{"formula": "tetragonal barium iron niobate", "sg": "P4/mmm", "case": "initial space group Amm2", "xc": "r²SCAN", "volume [Å³/atom]": 13.5}